Formula & Case & Theory & Electron affinity [eV] \\
\hline
PbO (lead monoxide) & sheet, +2% uniaxial strain along the shortest lattice vector, other dimensions fixed & PBE0@PBE & 1.64 \\
BiSbTe3 & sheet, biaxially strained in plane by +3% & HSE06@PBE & 4.57 \\